Relaxed structures from a DFT study of interstitial O near the interface of amorphous HfO2 on amorphous SiO2

They can include metastable forms and reference structures, such as a clean host or a free molecule. Learned potentials proposed many of the starting structures, and made any amorphous part.

A periodic cell (Hf40O151Si35), relaxed in r2SCAN:
226
Lattice="11 0 0 0 11 0 0 0 24.3671" pbc="T T T"
Si 8.055 2.342 0.15
O 7.052 3.645 0.089
Hf 8.039 7.369 0.131
Hf 3.246 10.703 0.262
O 0.79 8.594 0.484
O 1.175 3.278 0.58
O 7.098 1.181 0.846
Hf 4.351 7.58 0.918
O 9.37 2.798 1.023
Hf 10.602 4.678 1.112
O 8.747 5.729 1.238
O 6.264 8.059 1.273
Hf 10.784 10.19 1.264
O 1.52 0.226 1.357
O 9.059 8.672 1.46
Hf 7.383 10.099 1.537
O 3.949 0.828 1.866
O 3.436 9.25 1.876
O 9.166 0.196 2.009
Hf 2.235 2.118 2.075
O 4.189 3.285 2.362
O 0.566 5.964 2.352
O 3.406 6.69 2.461
Hf 5.692 1.898 2.555
O 7.422 2.906 2.82
Hf 7.793 4.899 2.906
O 5.896 10.803 2.873
O 0.243 9.067 3.003
O 0.312 1.766 3.077
Hf 9.339 1.963 3.13
O 9.804 4.182 3.162
Hf 1.696 7.619 3.271
O 1.84 3.727 3.377
O 5.845 5.456 3.359
O 7.755 9.347 3.43
Hf 3.813 4.922 3.526
Hf 3.712 10.475 3.517
Hf 9.417 8.289 3.608
O 8.232 6.659 3.861
O 2.634 1.11 3.973
O 8.334 0.692 4.439
Hf 0.315 5.045 4.367
O 5.522 1.739 4.541
O 2.797 8.816 4.47
O 2.213 6.037 4.612
O 10.981 7.095 4.638
Hf 6.73 10.293 4.873
Hf 1.184 2.134 5.027
O 7.551 4.431 5.028
Hf 6.566 6.351 5.236
O 6.146 8.328 5.217
O 4.734 10.321 5.188
O 9.978 2.546 5.268
O 3.94 3.972 5.308
O 0.352 0.338 5.643
O 4.587 6.365 5.65
O 9.456 8.944 5.559
O 1.292 4.004 5.825
O 10.044 5.297 6.104
Hf 4.237 8.459 6.137
Hf 9.312 0.566 6.193
Hf 4.567 2.258 6.199
Hf 8.714 3.836 6.511
O 2.551 1.79 6.611
Hf 2.827 5.309 6.583
Hf 10.143 7.312 6.579
O 8.024 7.137 6.67
O 7.47 10.702 6.738
O 3.019 9.893 7.062
Hf 1.116 10.295 7.148
O 8.392 1.973 7.242
O 7.503 5.839 7.154
O 0.728 8.319 7.289
O 4.98 0.679 7.452
O 5.982 2.997 7.508
O 3.26 7.106 7.568
O 1.153 5.726 7.858
O 5.167 8.845 7.865
O 10.18 10.674 7.877
O 3.43 3.908 8.002
O 0.195 2.962 8.133
Hf 6.811 1.016 8.267
Hf 2.034 2.381 8.563
O 8.809 4.202 8.614
O 1.73 0.347 8.764
O 5.579 5.738 8.768
Hf 3.909 10.607 8.843
O 9.673 6.663 8.898
Hf 1.756 7.443 8.989
Hf 10.83 4.654 9.115
Hf 5.147 3.838 9.287
Hf 7.649 5.966 9.309
Hf 4.813 7.56 9.341
O 3.13 8.865 9.536
O 3.747 1.731 9.562
O 6.008 10.562 9.579
O 8.496 0.963 9.684
O 6.88 7.744 9.754
O 0.404 8.92 9.812
Hf 10.178 10.722 9.859
O 6.206 2.201 10.016
O 3.252 6.398 10.162
O 1.492 3.644 10.328
O 6.955 4.501 10.443
O 0.758 6.149 10.388
Hf 8.167 2.852 10.533
O 9.016 9.284 10.718
Hf 10.274 7.579 10.797
O 9.94 3.828 10.889
Hf 6.982 9.473 10.931
O 0.022 1.041 10.984
O 4.069 3.915 11.086
O 5.027 8.528 11.262
O 3.87 10.843 11.378
Hf 2.514 5.216 11.546
Hf 4.228 1.865 11.562
O 8.642 6.543 11.553
Hf 0.325 2.743 11.88
Si 4.106 9.48 12.216
O 7.268 10.878 12.251
O 2.41 2.061 12.433
O 8.146 2.339 12.411
O 0.335 7.497 12.453
O 5.61 1.802 12.939
O 7.096 8.152 12.854
O 2.789 8.829 12.899
Si 7.131 1.253 13.071
O 0.961 4.456 13.064
Si 8.184 6.931 13.059
O 3.401 5.997 13.161
O 5.107 9.766 13.499
O 0.292 2.005 13.765
Si 1.813 1.529 13.889
O 7.584 5.713 13.919
Si 10.942 7.518 14.002
O 9.322 7.642 13.971
O 1.925 10.957 13.997
Si 6.137 8.687 14.118
Si 2.124 9.408 14.276
O 9.625 4.231 14.445
Si 0.22 4.626 14.543
Si 4.292 6.088 14.491
O 5.361 7.337 14.518
O 7.532 0.975 14.611
O 5.007 4.633 14.682
O 0.697 8.776 14.663
O 0.361 6.213 14.837
O 2.78 2.202 14.967
Si 8.288 4.859 15.121
O 7.143 9.393 15.176
O 3.123 9.223 15.524
Si 7.772 10.829 15.699
O 7.196 3.831 15.753
O 0.741 3.92 15.903
O 3.508 6.323 15.91
Si 5.585 3.88 16.003
O 9.336 10.849 16.166
O 4.988 2.39 16.265
O 8.758 5.836 16.331
Si 3.437 1.965 16.423
O 0.392 1.418 16.814
O 3.166 0.465 16.915
Si 3.39 9.88 16.968
O 7.001 0.196 17.061
Si 0.965 2.924 17.157
O 5.045 4.71 17.306
Si 4.28 6.151 17.33
Si 10.095 0.611 17.39
O 2.563 2.886 17.432
O 4.919 9.711 17.37
O 5.509 7.181 17.542
Si 8.933 5.775 17.934
O 2.508 9.099 18.064
Si 6.205 10.288 18.106
O 9.209 1.739 18.172
O 8.796 4.258 18.441
O 10.298 6.497 18.404
O 0.238 3.379 18.533
O 3.223 6.503 18.504
O 10.46 10.534 18.548
O 7.025 8.99 18.618
O 7.775 6.529 18.708
Si 6.511 7.466 18.773
Si 9.706 3.06 18.976
Si 2.652 7.897 19.141
O 5.915 0.2 19.398
O 1.214 7.612 19.73
Si 10.675 7.205 19.811
Si 9.899 10.176 20.032
O 9.844 8.565 20.137
O 5.851 7.124 20.203
O 8.425 10.786 20.295
O 3.614 8.412 20.357
Si 6.983 0.455 20.582
O 9.57 2.91 20.591
O 7.131 2.046 20.764
O 10.439 6.153 21.031
O 10.895 10.847 21.132
Si 4.681 7.542 21.225
Si 8.28 2.84 21.575
O 3.882 6.25 21.779
O 6.349 10.846 21.921
O 7.726 4.301 21.985
O 5.407 8.417 22.397
O 1.01 7.516 22.5
Si 0.396 0.278 22.601
O 0.935 1.828 22.611
Si 10.649 6.573 22.59
O 5.168 4.186 22.731
O 2.567 4.061 22.796
Si 3.838 5.096 22.933
O 1.715 10.249 22.949
O 8.547 2.046 22.983
Si 6.119 9.735 23.035
O 9.398 7.431 23.104
Si 6.661 4.606 23.18
Si 1.91 2.769 23.532
Si 1.602 8.62 23.479
O 10.846 5.352 23.639
O 6.737 6.136 23.618
O 3.178 8.556 23.846
O 7.493 9.385 23.836
O 10.392 10.922 23.786
O 3.01 1.754 24.163
O 5.174 10.34 24.204
O 3.901 5.869 24.344

A periodic cell (Hf40O151Si35, charge -2), relaxed in r2SCAN:
226
Lattice="11 0 0 0 11 0 0 0 24.3671" pbc="T T T"
O 7.098 3.7 0.057
Hf 8.109 7.381 0.125
Si 8.034 2.349 0.164
Hf 3.343 10.777 0.201
O 0.794 8.752 0.517
O 1.329 3.234 0.558
O 7.044 1.2 0.799
Hf 4.359 7.612 0.934
O 9.38 2.775 1.006
Hf 10.662 4.612 1.132
O 1.651 0.299 1.218
O 6.289 8.008 1.209
O 8.846 5.783 1.266
O 9.071 8.719 1.408
Hf 10.841 10.403 1.387
Hf 7.302 10.108 1.472
O 3.963 0.903 1.852
O 3.489 9.289 1.867
O 9.037 0.171 1.978
Hf 2.206 2.1 2.152
O 0.646 5.89 2.319
O 4.107 3.353 2.529
O 3.426 6.703 2.476
Hf 5.631 1.94 2.668
O 7.381 2.927 2.728
O 0.192 1.394 2.9
Hf 7.841 4.916 2.923
O 5.855 10.816 2.899
O 0.257 9.109 2.984
Hf 9.273 1.923 3.119
O 9.835 4.128 3.111
Hf 1.645 7.589 3.278
O 7.61 9.209 3.303
O 1.486 3.486 3.449
O 5.93 5.488 3.389
Hf 9.375 8.297 3.457
Hf 3.723 10.448 3.511
Hf 3.995 5.075 3.692
O 2.56 1.024 3.973
O 8.311 6.648 4.022
O 8.22 0.628 4.376
Hf 0.289 5.001 4.389
O 10.924 7.107 4.509
O 2.788 8.762 4.455
O 5.4 1.734 4.608
O 2.181 5.969 4.618
O 7.758 4.327 4.849
Hf 6.712 10.108 4.852
Hf 1.109 2.046 5.046
O 9.992 2.412 5.152
O 4.727 10.188 5.182
O 3.83 3.851 5.324
O 6.166 8.188 5.343
O 9.356 9.098 5.334
Hf 6.732 6.205 5.469
O 0.304 0.213 5.634
O 4.606 6.226 5.563
O 1.22 3.938 5.869
Hf 9.252 0.412 6.092
O 10.03 5.328 6.088
Hf 4.205 8.331 6.132
Hf 4.434 2.162 6.306
Hf 9.899 7.383 6.396
Hf 8.737 3.752 6.51
O 2.421 1.644 6.639
Hf 2.759 5.174 6.627
O 7.392 10.609 6.707
O 7.105 4.928 7.023
O 8.02 7.158 6.975
O 8.336 1.874 7.119
O 2.917 9.789 7.147
Hf 0.985 10.127 7.138
O 0.554 8.133 7.239
O 4.94 0.488 7.423
O 3.087 7.061 7.411
O 5.872 2.741 7.615
O 9.96 10.402 7.76
O 5.098 8.69 7.902
O 3.403 3.7 7.964
O 1.231 5.518 8.034
O 0.095 2.914 8.119
Hf 6.798 0.902 8.214
Hf 1.882 2.236 8.571
O 8.876 4.153 8.565
O 5.397 5.752 8.58
Hf 7.644 5.938 8.725
O 1.186 0.293 8.754
Hf 3.993 10.412 8.856
Hf 1.708 7.353 8.966
O 9.662 6.499 9.096
Hf 5.157 3.849 9.223
Hf 10.795 4.599 9.202
Hf 4.825 7.446 9.445
O 3.527 1.388 9.509
O 8.477 1.01 9.601
O 3.118 8.722 9.588
O 6.05 10.408 9.557
O 0.384 8.83 9.744
Hf 10.213 10.675 9.738
O 6.891 7.545 9.815
O 6.046 2.12 10.126
O 6.938 4.503 10.12
O 3.24 6.263 10.113
O 1.431 3.519 10.329
Hf 8.081 2.851 10.483
O 0.77 6.11 10.532
O 9.021 9.251 10.644
O 9.881 3.713 10.931
Hf 10.233 7.529 10.851
Hf 7.025 9.319 10.93
O 4.023 3.786 10.968
O 10.903 0.912 11.074
Hf 4.265 1.751 11.431
O 5.069 8.406 11.366
O 3.902 10.712 11.374
Hf 2.481 5.089 11.494
Hf 0.279 2.616 11.883
O 8.835 6.562 11.952
O 7.223 10.826 12.173
Si 4.15 9.405 12.267
O 2.419 1.976 12.376
O 7.991 2.335 12.376
O 0.261 7.812 12.526
Si 7.044 1.183 13.014
O 5.503 1.681 12.955
O 0.964 4.372 13.01
O 7.175 8.202 13.013
O 2.861 8.742 12.997
O 3.411 5.89 13.089
Si 8.296 7.044 13.361
O 5.125 9.778 13.546
Si 1.87 1.487 13.849
O 0.33 1.914 13.782
O 2.023 10.921 14.043
Si 10.982 7.619 14.08
Si 6.108 8.684 14.19
O 9.601 4.175 14.308
O 7.631 5.872 14.255
O 9.381 7.802 14.308
Si 0.193 4.605 14.445
Si 4.271 6.045 14.425
Si 2.235 9.379 14.358
O 5.297 7.324 14.481
O 7.494 0.898 14.556
O 5.046 4.627 14.67
O 0.373 6.186 14.7
O 2.794 2.235 14.928
O 0.859 8.725 14.863
Si 8.367 4.771 15.189
O 7.032 9.379 15.337
O 3.279 9.258 15.588
Si 7.681 10.846 15.737
O 7.206 3.806 15.817
O 0.685 3.915 15.828
O 3.434 6.275 15.821
Si 5.589 3.918 16.022
O 4.939 2.459 16.337
O 9.231 10.884 16.255
Si 3.382 2.025 16.41
O 9.121 5.466 16.438
O 3.072 0.53 16.908
O 0.306 1.456 16.853
Si 3.342 9.957 17.031
O 6.88 0.31 17.061
Si 0.883 2.975 17.114
O 5.061 4.826 17.285
Si 4.194 6.211 17.252
Si 10.008 0.67 17.448
O 2.482 2.946 17.4
O 5.318 7.357 17.474
O 4.801 9.86 17.627
Si 8.948 5.746 18.003
O 2.389 9.138 18.041
O 9.137 1.835 18.206
O 7.648 6.604 18.247
Si 6.173 10.406 18.174
O 3.102 6.518 18.411
O 0.147 3.497 18.467
O 10.228 6.568 18.522
Si 6.446 7.551 18.615
O 7.004 9.071 18.571
O 10.383 10.612 18.621
O 8.707 4.366 18.8
Si 9.678 3.115 19.055
Si 2.614 7.924 19.096
O 5.943 0.294 19.484
O 1.215 7.667 19.787
Si 10.682 7.255 19.906
O 5.912 7.128 20.084
Si 9.88 10.223 20.119
O 3.67 8.412 20.236
O 9.848 8.611 20.23
O 8.396 10.789 20.404
Si 6.992 0.534 20.677
O 9.68 2.845 20.659
O 7.193 2.121 20.78
O 10.512 6.167 21.092
Si 4.743 7.564 21.119
O 10.883 10.905 21.19
Si 8.365 2.858 21.616
O 3.955 6.28 21.701
O 7.849 4.34 21.981
O 6.316 10.976 22.018
O 5.443 8.498 22.253
Si 0.434 0.339 22.647
O 0.992 1.879 22.595
O 1.093 7.509 22.595
O 5.253 4.243 22.66
Si 10.739 6.563 22.658
O 2.651 4.1 22.76
Si 3.916 5.143 22.88
O 1.74 10.285 22.918
O 8.558 2.037 23.003
Si 6.165 9.738 23.018
Si 6.742 4.652 23.141
O 9.495 7.44 23.13
Si 2.051 2.765 23.484
O 6.82 6.187 23.534
Si 1.618 8.692 23.532
O 10.909 5.308 23.657
O 3.212 8.62 23.847
O 7.555 9.36 23.753
O 10.451 0.038 23.859
O 3.21 1.713 23.893
O 3.969 5.93 24.28
O 5.296 10.242 24.297

A periodic cell (Hf40O151Si35, charge -2), relaxed in r2SCAN:
226
Lattice="11 0 0 0 11 0 0 0 24.3671" pbc="T T T"
O 7.04 3.692 0.039
Si 7.997 2.377 0.18
Hf 8.061 7.346 0.199
Hf 3.354 10.794 0.199
O 1.247 3.262 0.546
O 0.843 8.766 0.606
O 7.026 1.268 0.905
Hf 4.347 7.62 0.892
O 9.316 2.8 1.06
O 1.677 0.311 1.221
Hf 10.591 4.604 1.174
O 6.266 8.008 1.214
O 9.056 8.714 1.424
Hf 10.853 10.465 1.428
O 8.718 5.81 1.497
Hf 7.283 10.105 1.49
O 4.011 0.929 1.839
O 3.509 9.321 1.834
O 9.008 0.16 1.978
Hf 2.252 2.125 2.083
O 0.648 5.872 2.269
O 3.45 6.72 2.438
O 4.152 3.401 2.514
Hf 5.667 1.984 2.703
O 0.152 1.364 2.843
O 5.867 10.83 2.913
O 7.391 3.042 2.955
O 0.229 9.173 3.016
Hf 9.247 1.905 3.124
O 9.821 4.119 3.223
Hf 1.643 7.635 3.205
Hf 7.899 5.006 3.287
O 7.552 9.14 3.308
O 1.49 3.454 3.401
Hf 9.367 8.328 3.449
Hf 3.759 10.471 3.485
Hf 4.014 5.11 3.692
O 5.98 5.532 3.651
O 2.549 1.014 3.888
Hf 0.376 4.997 4.343
O 8.419 6.699 4.339
O 8.206 0.613 4.354
O 10.956 7.123 4.408
O 2.812 8.764 4.386
O 2.191 5.996 4.548
O 5.393 1.744 4.621
Hf 6.715 10.096 4.871
Hf 1.171 2.002 5.021
O 10.013 2.346 5.183
O 4.737 10.188 5.181
O 3.87 3.917 5.309
O 9.328 9.123 5.348
O 7.646 4.461 5.443
O 6.184 8.162 5.489
O 0.326 0.195 5.638
O 4.444 6.32 5.575
O 1.276 3.914 5.814
Hf 6.502 6.215 5.826
O 10.154 5.286 6.011
Hf 9.219 0.402 6.102
Hf 4.143 8.403 6.141
Hf 9.841 7.284 6.218
Hf 4.559 2.266 6.379
O 2.495 1.722 6.571
Hf 9.039 3.595 6.633
Hf 2.751 5.199 6.598
O 7.389 10.594 6.678
O 2.829 9.725 7.05
O 8.27 1.842 7.128
O 8.076 6.846 7.075
O 0.439 8.099 7.141
Hf 0.893 10.115 7.182
O 4.971 0.616 7.534
O 3.15 7.057 7.505
O 5.847 3.162 7.561
O 10.042 10.671 7.847
O 5.045 8.89 7.921
O 10.998 3.001 8.004
O 3.342 3.787 7.955
O 1.176 5.558 7.953
O 5.83 5.921 7.978
Hf 6.859 0.662 8.461
Hf 1.874 2.273 8.488
O 8.778 4.293 8.509
O 1.604 0.254 8.663
Hf 1.566 7.418 8.821
Hf 3.735 10.516 8.835
Hf 7.75 6.134 8.977
Hf 10.817 4.634 9.226
O 7.859 10.06 9.223
Hf 5.087 4.036 9.252
O 9.768 6.509 9.278
Hf 4.788 7.477 9.311
O 3.511 1.559 9.454
O 3.034 8.604 9.572
O 0.256 8.896 9.629
O 8.485 1.399 9.665
Hf 9.784 10.617 9.847
O 6.816 7.611 9.87
O 5.582 10.735 9.93
O 6.026 2.32 10.05
O 3.782 5.828 9.955
O 1.417 3.542 10.236
O 6.808 4.762 10.165
O 1.058 6.209 10.459
Hf 7.971 3.064 10.565
O 10.861 0.914 10.878
O 9.897 3.758 10.897
Hf 6.964 9.437 10.916
Hf 10.362 7.596 10.994
O 4.017 3.644 11.085
O 9.123 9.158 11.143
O 4.961 8.42 11.238
Hf 4.301 1.612 11.334
Hf 2.602 5.031 11.448
O 3.509 10.662 11.393
Hf 0.296 2.55 11.793
O 8.915 6.482 11.92
O 7.418 10.938 12.13
Si 4.037 9.375 12.181
O 2.389 1.909 12.308
O 7.904 2.506 12.438
O 0.447 7.651 12.619
O 5.497 1.579 12.903
O 7.192 8.174 12.923
Si 7.071 1.235 13.008
O 0.96 4.329 12.975
O 3.414 5.895 13.044
O 2.893 8.649 13.08
Si 8.326 7.032 13.292
O 5.165 9.782 13.339
O 0.296 1.838 13.68
Si 1.842 1.408 13.771
O 1.954 10.844 14.04
Si 6.108 8.691 14.061
O 7.627 5.885 14.198
Si 0.036 7.53 14.153
O 9.426 7.769 14.246
O 9.577 4.172 14.313
Si 0.188 4.534 14.414
Si 4.275 6.073 14.378
O 5.287 7.354 14.394
Si 2.247 9.326 14.402
O 7.507 0.944 14.553
O 5.043 4.655 14.629
O 0.378 6.095 14.786
O 2.752 2.145 14.879
O 0.898 8.637 14.954
Si 8.344 4.798 15.163
O 6.999 9.395 15.225
O 3.323 9.273 15.616
Si 7.623 10.845 15.698
O 0.637 3.791 15.788
O 7.188 3.824 15.786
O 3.466 6.321 15.79
Si 5.571 3.926 15.975
O 4.92 2.466 16.249
Si 3.378 2 16.349
O 9.146 10.832 16.294
O 9.028 5.543 16.431
O 0.283 1.36 16.848
O 3.159 0.52 16.931
O 6.729 0.277 16.977
Si 0.864 2.884 17.086
Si 3.337 9.942 17.074
Si 4.254 6.24 17.207
O 2.465 2.899 17.349
O 5.028 4.803 17.253
O 5.477 7.293 17.374
Si 9.981 0.594 17.457
O 4.742 9.741 17.785
Si 8.954 5.71 18.019
O 2.309 9.163 18.054
O 9.121 1.749 18.241
Si 6.149 10.37 18.156
O 3.207 6.615 18.387
O 0.146 3.403 18.453
O 10.279 6.463 18.541
O 7.724 6.59 18.471
O 7.063 9.073 18.495
Si 6.493 7.558 18.602
O 10.383 10.54 18.624
O 8.709 4.287 18.734
Si 9.675 3.05 19.048
Si 2.606 7.955 19.103
O 5.983 0.271 19.466
O 1.239 7.567 19.8
Si 10.698 7.186 19.917
O 5.842 7.226 20.045
Si 9.892 10.166 20.126
O 9.879 8.554 20.233
O 3.6 8.479 20.287
O 8.411 10.727 20.43
Si 7.016 0.494 20.67
O 9.673 2.837 20.666
O 7.207 2.08 20.793
O 10.491 6.144 21.142
Si 4.695 7.609 21.115
O 10.884 10.87 21.2
Si 8.359 2.844 21.627
O 3.924 6.299 21.67
O 7.817 4.322 21.974
O 6.322 10.945 22.008
O 5.424 8.482 22.286
O 0.982 1.873 22.585
O 5.214 4.256 22.625
Si 0.421 0.332 22.653
O 2.6 4.124 22.744
Si 10.665 6.578 22.701
O 1.028 7.515 22.667
Si 3.879 5.16 22.846
O 1.726 10.289 22.946
O 8.549 2.043 23.035
Si 6.169 9.723 23.026
Si 6.703 4.646 23.125
O 9.424 7.454 23.169
Si 1.994 2.8 23.484
O 6.807 6.173 23.543
Si 1.6 8.7 23.575
O 10.773 5.32 23.716
O 3.204 8.632 23.827
O 7.543 9.348 23.787
O 10.45 0.043 23.878
O 3.159 1.789 23.983
O 3.941 5.939 24.247
O 5.306 10.272 24.295

A periodic cell (Hf40O151Si35), relaxed in r2SCAN:
226
Lattice="11 0 0 0 11 0 0 0 24.3671" pbc="T T T"
O 7.049 3.69 0.077
Hf 8.019 7.385 0.089
Si 8.021 2.372 0.171
Hf 3.25 10.751 0.284
O 1.173 3.295 0.533
O 0.804 8.64 0.467
O 7.063 1.227 0.887
Hf 4.318 7.591 0.938
O 9.337 2.814 1.05
Hf 10.602 4.68 1.095
O 6.236 8.051 1.23
Hf 10.778 10.253 1.191
O 1.499 0.298 1.3
O 8.715 5.775 1.277
O 9.03 8.72 1.38
Hf 7.289 10.114 1.482
O 3.925 0.866 1.889
O 3.378 9.282 1.896
O 9.14 0.192 1.97
Hf 2.241 2.192 2.072
O 0.559 5.999 2.258
O 4.214 3.304 2.394
O 3.372 6.721 2.481
Hf 5.671 1.926 2.665
O 7.41 2.95 2.891
O 0.204 9.164 2.944
O 5.806 10.801 2.891
Hf 7.821 4.941 2.955
O 0.299 1.832 3.066
Hf 9.294 1.94 3.093
O 1.885 3.869 3.229
O 9.796 4.193 3.167
Hf 1.62 7.685 3.244
O 7.602 9.276 3.311
O 5.864 5.432 3.358
Hf 9.352 8.336 3.436
Hf 3.779 4.957 3.546
Hf 3.658 10.5 3.534
O 2.557 1.121 3.953
O 8.225 6.68 3.986
Hf 0.347 5.083 4.277
O 8.222 0.648 4.359
O 10.876 7.161 4.441
O 2.699 8.847 4.497
O 5.428 1.708 4.622
O 2.139 6.075 4.634
Hf 6.639 10.225 4.828
Hf 1.086 1.993 5.059
O 9.944 2.4 5.205
O 7.537 4.438 5.208
Hf 6.464 6.318 5.25
O 4.636 10.278 5.239
O 3.91 3.921 5.3
O 6.073 8.288 5.271
O 9.235 9.06 5.363
O 4.461 6.351 5.522
O 0.261 0.215 5.705
O 1.256 3.914 5.72
O 10.108 5.334 5.952
Hf 9.175 0.453 6.126
Hf 4.108 8.414 6.133
Hf 4.48 2.229 6.329
Hf 9.745 7.328 6.318
Hf 8.909 3.735 6.427
O 2.462 1.664 6.619
Hf 2.772 5.188 6.555
O 7.285 10.733 6.686
O 7.774 6.681 6.77
O 0.493 8.047 7.124
O 8.356 1.94 7.202
Hf 0.825 10.073 7.234
O 2.787 9.772 7.326
O 3.119 7.039 7.447
O 4.882 0.601 7.557
O 5.931 2.918 7.606
O 9.8 10.371 7.762
O 3.442 3.683 7.923
O 5.072 8.731 7.89
O 0.064 2.963 8.004
O 1.312 5.433 8.046
O 5.65 5.751 8.2
Hf 6.755 1.017 8.262
O 8.926 4.501 8.338
O 9.316 7.257 8.438
Hf 1.89 2.215 8.515
O 0.931 0.444 8.703
Hf 7.578 6.038 8.739
Hf 1.614 7.369 8.802
Hf 4.022 10.334 8.944
Hf 10.86 4.506 9.178
Hf 5.064 4 9.286
O 10.318 6.628 9.254
Hf 4.825 7.368 9.376
O 3.358 1.262 9.544
O 3.135 8.503 9.65
O 0.449 9.018 9.622
O 6.099 10.425 9.576
O 8.427 1.12 9.67
Hf 10.111 10.807 9.734
O 6.893 7.559 9.809
O 3.752 5.771 9.977
O 5.95 2.174 10.088
O 6.934 4.565 10.101
O 1.402 3.505 10.294
Hf 7.942 2.862 10.646
O 1.141 6.33 10.628
O 9.078 9.297 10.703
O 9.824 3.651 10.841
Hf 10.53 7.809 11.026
Hf 7.059 9.331 10.969
O 3.993 3.625 11.074
O 10.828 0.888 11.174
O 5.107 8.317 11.316
O 3.901 10.567 11.302
Hf 4.18 1.646 11.437
Hf 2.581 5.066 11.508
Hf 0.27 2.607 11.898
O 9.096 6.674 11.902
O 7.284 10.881 12.152
Si 4.193 9.296 12.251
O 2.345 1.833 12.365
O 7.812 2.426 12.511
O 0.401 8.081 12.713
O 5.395 1.545 12.97
O 1.049 4.335 12.979
O 3.486 5.93 13.037
O 7.295 8.188 12.972
Si 6.956 1.154 13.08
O 2.944 8.696 13.079
Si 8.442 7.046 13.313
O 5.244 9.717 13.448
O 0.302 1.938 13.799
Si 1.808 1.392 13.867
O 1.848 10.815 14.042
O 7.736 5.82 14.089
Si 0.071 7.638 14.227
Si 6.208 8.643 14.159
O 9.668 4.136 14.259
Si 0.258 4.554 14.423
Si 4.34 6.043 14.391
O 5.409 7.282 14.439
O 9.457 7.781 14.359
Si 2.298 9.34 14.434
O 7.421 0.87 14.597
O 5.064 4.599 14.601
O 0.439 6.139 14.632
O 2.795 2.093 14.916
Si 8.409 4.742 15.106
O 1.022 8.6 15.099
O 7.099 9.338 15.32
O 3.435 9.369 15.579
O 7.234 3.788 15.714
O 0.729 3.904 15.823
O 3.496 6.3 15.769
Si 7.701 10.814 15.759
Si 5.619 3.892 15.955
O 9.263 10.911 16.209
O 4.97 2.434 16.263
Si 3.42 1.99 16.401
O 9.103 5.476 16.366
O 0.353 1.448 16.838
O 3.132 0.531 17.006
O 6.907 0.238 17.091
Si 0.934 2.964 17.114
Si 3.4 9.955 17.079
O 5.103 4.808 17.212
Si 4.236 6.193 17.215
Si 10.052 0.66 17.422
O 2.538 2.957 17.36
O 5.352 7.339 17.467
O 4.818 9.817 17.752
Si 8.949 5.715 17.947
O 2.399 9.077 17.987
O 9.198 1.801 18.229
Si 6.217 10.356 18.231
O 7.642 6.538 18.263
O 3.13 6.47 18.366
O 0.204 3.475 18.473
O 10.225 6.549 18.455
Si 6.462 7.51 18.632
O 7.05 9.02 18.613
O 10.401 10.555 18.554
O 8.747 4.324 18.73
Si 9.728 3.101 19.054
Si 2.618 7.867 19.051
O 6.009 0.275 19.518
O 1.22 7.585 19.734
Si 10.674 7.226 19.844
O 5.9 7.095 20.096
Si 9.926 10.201 20.065
O 3.644 8.369 20.215
O 9.871 8.594 20.192
O 8.472 10.801 20.432
Si 7.061 0.54 20.695
O 9.708 2.891 20.674
O 7.24 2.131 20.782
O 10.442 6.164 21.052
Si 4.728 7.559 21.113
O -0.001 10.878 21.079
Si 8.389 2.885 21.624
O 3.945 6.293 21.748
O 6.374 0.019 22.047
O 7.833 4.349 22.014
O 5.418 8.537 22.225
O 1.038 7.52 22.511
Si 0.461 0.311 22.557
O 1.008 1.854 22.57
Si 10.664 6.594 22.602
O 5.212 4.213 22.669
O 2.61 4.102 22.776
Si 3.889 5.133 22.897
O 1.76 10.271 22.936
O 8.57 2.067 23.028
Si 6.106 9.779 23.012
Si 6.696 4.635 23.147
O 9.425 7.467 23.112
Si 1.956 2.803 23.507
O 6.743 6.177 23.538
Si 1.631 8.643 23.47
O 10.826 5.357 23.633
O 10.412 10.961 23.704
O 3.204 8.574 23.846
O 7.476 9.379 23.793
O 3.059 1.799 24.152
O 3.946 5.892 24.32
O 5.197 10.309 24.256
